Simulation summary

Task: estimate the r2SCAN result for a Ge–Y defect pair (GeZr–YZr) in monoclinic zirconia (charge-state-specific ground-state geometry) (remark: not checked against measurements).
Answer: lowest principal value of the elastic dipole (positive if it expands the crystal) (charge -1, Fermi level at the valence band top) -7.8 eV, middle principal value of the elastic dipole (positive if it expands the crystal) (charge -1, Fermi level at the valence band top) 3.5 eV and highest principal value of the elastic dipole (positive if it expands the crystal) (charge -1, Fermi level at the valence band top) 11.0 eV

Task: estimate the r²SCAN-D4/SMD//B3LYP-D4 result for the aqueous cleavage of the Ge-O bond of Ge(SiH3)3-OH (a cluster model of SiGe) by HF with H3O⁺ (3 further explicit waters, etchant at 1 mol/L, its parts already together, associative path) (remark: this method missed its lab check; in ωB97M-V/SMD it lies below a neighboring minimum, so is no barrier from that side).
Answer: Gibbs energy of the second transition state relative to the separated reactants (H transfer, 25 °C) 13.0 kJ/mol

Q: What does collision-limit rate theory on ωB97M-V//ωB97X-D3(BJ) give for the gas-phase formation of Hf(CH3)3F and Al(CH3)2F from Hf(CH3)2F2 and Al(CH3)3 via ligand exchange (remark: not checked against measurements; no saddle was found, and the real rate may be far lower)?
A: The log10 of an upper bound on the reaction probability per collision (100 °C, high-pressure limit) is -3.8, the log10 of an upper bound on the reaction probability per collision (200 °C, high-pressure limit) is -2.8, the log10 of an upper bound on the reaction probability per collision (300 °C, high-pressure limit) is -2.1 and the log10 of an upper bound on the reaction probability per collision (400 °C, high-pressure limit) is -1.7.

Task: estimate the r2SCAN result for Ca on Al's site next to Ca on Al's site in alpha-Al2O3 (space group R-3c) (in its lowest form at each charge) (remark: the pair may not be bound; not checked against measurements).
Answer: relaxation volume (charge -2, Fermi level at the valence band top) 25.2 Å³, relaxation volume (charge -2, Fermi level at the conduction band bottom) 9.3 Å³, slope of the formation energy with tensile biaxial strain in the (001) plane (charge -2, Fermi level at the valence band top) -964 meV/%, slope of the formation energy with tensile strain under uniaxial stress along [100] (charge -2, Fermi level at the valence band top, minimum over orientations) -362 meV/% and slope of the formation energy with tensile strain under uniaxial stress along [100] (charge -2, Fermi level at the valence band top, maximum over orientations) -321 meV/%

Task: estimate the HSE06 on r²SCAN geometries result for an O atom (bonded to 2 In and 2 Zn; 3.72 Å from the defect) at an O vacancy (charge +2; the missing O was bonded to 2 In and 1 Zn; nearest metals Zn at 1.5 Å, In at 2.1 Å, Zn at 2.7 Å, In at 2.9 Å and Zn at 3.1 Å) in a-In-Zn-O (cation ratio In:Zn = 2:1) (remark: such values missed their lab check; a learned potential made the glass).
Answer: quadrupole coupling C_Q of ¹⁷O 2.66 MHz

Q: What does G0W0@ωB97X-D3(BJ)//ωB97X-D3(BJ) give for gaseous In(NHMe)3 (name: tris(methylamido)indium)?
A: The binding energy of occupied level 1 (counted from the highest, with levels of like energy grouped) is 8.3 eV.

Q: What does r2SCAN give for an O atom (bonded to 2 Ga and 1 Zn; 2.88 Å from the defect) at interstitial H (charge -1; as H on metal; nearest metals Zn at 1.7 Å, Zn at 1.7 Å, Ga at 2.5 Å, Ga at 3.1 Å and Ga at 3.3 Å) in amorphous Ga-Zn oxide (Ga:Zn = 2:1) (remark: not checked against measurements; a learned potential made the glass; usually not the lowest form at this charge; includes a lasting rearrangement of the glass; without the cell's charged background, about 0.2 eV higher per unit of positive charge; with the core hole its sign may differ)?
A: The initial-state O 1s binding-energy shift (relative to its element's mean in the defect-free film) is 0.46 eV and the initial-state O 1s binding-energy shift (relative to the same atom without the defect) is 0.19 eV.

Task: estimate the ωB97M-V//r²SCAN+rVV10 result for the reaction Li(acnac)* → Li vacancy + Li(acnac)(g) (acnac = 4-iminopent-2-en-2-olate) at a top Li atom (originally bonded to 5 F) on LiF (100) (1.18 nm² slab cell) (remark: not checked against measurements).
Answer: desorption energy of the etch product 2.39 eV

Q: What does ωB97X-D3(BJ) give for the protolysis transition state (MoI4 + (CH3)3CNH2 → Mo((CH3)3CNH)I3 + HI, gas phase) (via the spin-triplet route)?
A: The Mo-I distance (breaking bond) is 4.08 Å, the Mo-I Mayer bond order (breaking bond) is 0.10, the H-N distance (breaking bond) is 1.37 Å, the H-N Mayer bond order (breaking bond) is 0.28, the Mo-N distance (forming bond) is 1.98 Å and the Mo-N Mayer bond order (forming bond) is 0.88.

Task: estimate the r2SCAN result for Ca on Y's site next to Zr on Y's site in cubic Y2O3 (space group Ia-3) (in its lowest form at each charge) (remark: not checked against measurements).
Answer: transition level above valence band (0/-1) 4.62 eV, pressure coefficient of the transition level's height above the valence band (0/-1) 17 meV/GPa and pressure coefficient of the transition level's depth below the conduction band (0/-1) 10 meV/GPa

Q: What does r²SCAN molecular dynamics give for the Ga primary knock-on atom (PKA) in gallium nitride (GaN) (space group #186) (wurtzite (B4), 4-fold coordinated by N, 192-atom box at 0 K, initial momentum tilted about 3° from [000-1] and 69° from the bond vector toward a neighbor, with the N atom 3.2 Å ahead lying 0.2 Å off the recoil axis, one simulation with 51.4 eV transferred to the struck atom)?
A: The kinetic energy of the struck atom (at 5.66 fs) is 49.22 eV, the kinetic energy of the struck atom (at 7.57 fs) is 48.07 eV, the kinetic energy of the struck atom (at 11.44 fs) is 44.62 eV, the kinetic energy of the struck atom (at 17.5 fs) is 27.82 eV, the kinetic energy of the struck atom (at 26.08 fs) is 9.96 eV and the kinetic energy of the struck atom (at 38.18 fs) is 0.94 eV.

Q: What does HSE06 give for polar orthorhombic (Pca21) HfO2 with Mg on 3.12% of the cation sites, compensating vacancies on 1.56% of the O sites and uncompensated vacancies on 1.56% of the O sites (stress-free, one quasi-random Hf31MgO62 cell, single domain, axis 1 the long one and 3 along the polarization as counted from fluorite) (remark: not checked against measurements)?
A: The elastic constant C44 is 91 GPa, the elastic constant C55 is 81 GPa and the elastic constant C66 is 122 GPa.

Task: estimate the r²SCAN molecular dynamics result for the recoil ejection of F from the surface of AlN(0001), with NH2 on three in four of the top Al atoms and NH3 on the rest, then modified (NH2 replaced by F: 1.0 per nm²) (T = 0 K, cell area A = 1.00 nm², E_recoil = 9.106 eV, outward and ⊥ surface, F bound to 1 surface Al, height −0.80 Å relative to the topmost atom, single trajectory).
Answer: force pulling the F back (at 47.51 fs) 0.82 eV/Å and force pulling the F back (at 54.99 fs) 0.49 eV/Å

Task: estimate the harmonic transition-state theory on rev-vdW-DF2 result for Al(C2H5)I* → AlI* + C2H5* on the Al/Cu-terminated θ-CuAl2(101) surface (remark: this method missed its lab check on barriers).
Answer: log10 of the forward rate constant in s⁻¹ (200 °C) 4.0, log10 of the forward rate constant in s⁻¹ (300 °C) 5.4, log10 of the forward rate constant in s⁻¹ (400 °C) 6.4 and log10 of the backward rate constant in s⁻¹ (300 °C, per site at unit coverages) 6.7

Q: What does r²SCAN+rVV10 give for a surface Ti atom (bonded to 5 O, and to N of the adsorbate; 1.5 Å below the adsorbate-free surface's top heavy atom; one of 2 alike) beside the adsorbed product of the step O-H* + Zr(NMe2)4 → O-Zr(NMe2)3* + HNMe2 on hydroxylated (001) face of anatase-phase TiO2 bearing 4.7 terminal OH groups per square nanometer (adsorbed at a surface density of 0.78 × 10¹⁴ per cm²) (remark: the real surface's full reconstruction is left out; the product may have lower forms)?
A: The shortest bond length Ti-O is 1.85 Å, the longest bond length Ti-O is 2.10 Å and the bond length Ti-N (to the adsorbate) is 2.09 Å.

Task: estimate the PBEsol (partly with r²SCAN force constants) + T-matrix and Boltzmann transport result for a substitutional W impurity at the Si site (WSi) in 4H-silicon carbide (quasicubic Si position in the 4H lattice, charge q = +1, 1 unpaired e⁻, free-carrier scattering omitted, defects at 1E20/cm3) (remark: the same calculation in r2SCAN missed its lab check on dopants that give free carriers; the defect's scattering is probably a little low; leaves out scattering by the defect's spin or reorientation; rough, as its electronic state depends on the k-points; the force constants are rough; sensitive to a small gap between the defect's levels).
Answer: mean phonon-defect scattering rate from the force-constant change alone (2 THz) 2.9 ns⁻¹, mean phonon-defect scattering rate from the force-constant change alone (3 THz) 68 ns⁻¹, mean phonon-defect scattering rate from the force-constant change alone (4 THz) 140 ns⁻¹, mean phonon-defect scattering rate from the force-constant change alone (6 THz) 120 ns⁻¹, mean phonon-defect scattering rate from the force-constant change alone (8 THz) 92 ns⁻¹ and mean phonon-defect scattering rate from the force-constant change alone (12 THz) 61 ns⁻¹

Q: What does PBEsol give for polar orthorhombic (Pca21) Hf0.5Zr0.5O2 with Gd on 12.5% of the cation sites and compensating vacancies on 3.12% of the O sites (epitaxially strained to the (111) plane of the polar phase at -2% biaxial strain, in its own lowest-energy orientation, single Hf14Zr14Gd4O62 SQS) (remark: not checked against measurements)?
A: The shortest edge of the pseudocubic cell is 5.068 Å, the middle edge of the pseudocubic cell is 5.105 Å and the longest edge of the pseudocubic cell is 5.211 Å.

Task: estimate the r2SCAN result for an In atom (bonded to 5 O; 3.12 Å from the defect) at an O vacancy holding one H (charge +1; as H on metal; the missing O was bonded to 2 In and 1 Ga; nearest metals Ga at 1.9 Å, In at 2.7 Å, Ga at 3.0 Å, Ga at 3.2 Å and In at 3.2 Å) in a-In-Ga-O (cation ratio In:Ga = 1:2) (remark: not checked against measurements; a learned potential made the glass; without the cell's charged background, about 0.2 eV higher per unit of positive charge; with the core hole its sign may differ).
Answer: initial-state In 1s binding-energy shift (relative to its element's mean in the defect-free film) 0.05 eV and initial-state In 1s binding-energy shift (relative to the same atom without the defect) 0.23 eV

Task: estimate the r2SCAN result for Zr on B's site in BN (space group F-43m) (neutral, 1 unpaired electron).
Answer: displacement of Zr from the lattice site 0.15 Å

Task: estimate the TASK on r²SCAN geometries result for Br-doped ZnSe (F-43m, 6.9×10²⁰ cm⁻³, 3.12% of Se sites substituted) (periodically repeated neutral dopants, lattice constants fixed at the undoped r2SCAN values, no SOC) (remark: the same calculation in HSE06 missed its lab check).
Answer: calculated change in the band gap (undoped host with as many electrons in jellium) -0.043 eV

Q: What does PBEsol on rescaled r²SCAN geometries give for the complex of substitutional Cu_Al with off-centre S_Al in aluminum (Al) (space group #225) (108-site supercell, pair separation 3.86 Å, lattice-site separation 3.99 Å, 2 common host neighbors, S coordinated by 3 Al) (remark: the same calculation in r2SCAN missed its lab check on indium's pairs in Cu and Ag; may include binding to the vacancy beside S; may not be converged with the k-mesh)?
A: The binding energy (positive if they attract) is 0.002 eV.

Q: What does PBEsol give for a lone N ad-atom on Ir(110)?
A: The distance to the nearest Ir atom (at the easiest hop's saddle) is 1.67 Å, the height above the clean surface's outermost atom (at the easiest hop's saddle) is 1.79 Å, the Bader charge (at the easiest hop's saddle) is -0.48 e and the magnitude of its Hirshfeld spin moment (at the easiest hop's saddle) is 0.00 μB.

Task: estimate the BEEF-vdW on rev-vdW-DF2 geometries result for an ordered monolayer of the amine C12H27N (R-NH2 → RNH2*, R = dodecyl) on adsorbate-free Ag(111) surface (molecular coverage 3.97 nm⁻², 2 per periodic cell) (remark: not checked against measurements).
Answer: reaction energy per molecule (from the uncoated surface and the gas, negative if favourable) -0.88 eV and work function of the uncoated surface 4.67 eV

Task: estimate the HSE06 result for a substitutional Mn impurity at the Si site (MnSi) in disilicon dinitride oxide (Si2N2O) (space group #36) (charge +1, spin 1, about C1 symmetry, nucleus: N with 1 Mn at 1.76 Å and 2 Si at 1.76 Å, 1.76 Å from the atom with the most spin, the lower in isotropic coupling's size of 2 such) (remark: the sign means little, as η is near 1).
Answer: quadrupole coupling eQVzz/h of ¹⁴N 1.79 MHz and field-gradient asymmetry η 0.95